DFT results

Cs3PbBi2 in Ibam; HSE06 hybrid DFT; calculated E_gap: 0.00 eV